Simulation summary

When rhombohedral Ag3NO3S (space group R3c) is calculated with MACE-MPA-0 (machine-learned potential), the incompressibility is 27 GPa. We ran DFT-HSE06 on monoclinic Te3SeO8 (space group C2) and found that its theoretical VBM–CBM gap is 4.13 eV. We ran DFT-r2SCAN on scheelite-type ScVO4 (space group I4_1/a) ((001) plane strained biaxially by +1.5%) and found that its out-of-plane strain normal to (001) is -1.361 %. When rhombohedral IrNi (space group R-3m) is calculated with MACE-MPA-0 (machine-learned potential), the formation energy is 0.03 eV/atom. We ran r2SCAN+SOC on orthorhombic Ti2MoAu (space group Ama2) and found that its theoretical VBM–CBM gap is 0.00 eV. When tetragonal AcSBr (space group P4/nmm) (+2.4% strain applied along the [001] axis) is calculated with DFT-r2SCAN, the theoretical minimum direct energy gap is 3.805 eV. When tetragonal ordered AgZn0.5Cd0.5 (space group I-4m2) is calculated with DFT-r2SCAN, the ρλ figure of merit for basal-plane transport is 9.094 10⁻¹⁶ Ω m². We ran DFT-PBEsol on monoclinic ordered Cd0.25Hg0.25Zn0.5S (space group Cm) and found that its formation energy is -0.60 eV/atom.